DFT results

compound, symmetry, system, method, remark, ionisation energy [eV]
CsAgBr2, -, "(100) film, about 10 Å thick, with Li for the outermost Ag", r²SCAN, -, 5.47
La2FeAlO6(100), I4/m, 10.8 Å film, HISS, not the ground state, 7.19
ordered GaSe0.5S0.5, -, two-dimensional crystal, MS0, -, 6.17
PbSn4S5(100), I4, 13.7 Å film, PBEsol, -, 4.13
Ga2AlAs3, P31m, "(10-10) surface, 6.0 Å film", LDA, -, 5.58
potassium trichloride(001), P-1, 22.8 Å film, rSCAN, -, 7.36
Rh2O3(II)-type gallia(100), -, 11.0 Å film, HISS, -, 8.14
SnSi3, Pmmn, "(100) surface, 8.1 Å film, hydrogen-capped", MS-B86bl, -, 4.83
Cs2CaCl2I2(100), I4/mmm, 8.1 Å film, r²SCAN+D4, -, 5.40
CaMnCl6, -, "neutral Mn antisite on the Cl site (Mn_{Cl}) in a sheet, 32-atom cell", PBEsol, doubtful: a label or description may not fit the structure that was computed, 6.36
TlSe-type In0.5Ga0.5Te(100), -, 8.3 Å film, HSE06, -, 5.51
Fr2TeS2(110), Cmc21, 19.2 Å film, TASK, -, 3.41